Computed values

* 180° polarization domain wall on (10-10) in wurtzite-structure GaN, zigzag inversion domain boundary of IDB* type, (0001) biaxial strain of -3%: r2SCAN (remark: not checked against measurements) domain wall formation energy (DWE) 379.5 mJ/m², energy barrier for domain-wall motion by one step, per unit area 711.3 mJ/m², change in polarization across the domain wall 292.7 μC/cm2
* 180° polarization domain wall on (11-20) in wurtzite-structure Al0.917In0.083N, a-plane (armchair) inversion domain boundary, one random occupation of 240 lattice sites: r²SCAN+rVV10 (remark: not checked against measurements) domain wall formation energy (DWE) 290 mJ/m², mean DW migration barrier, planar wall, per step 315 mJ/m²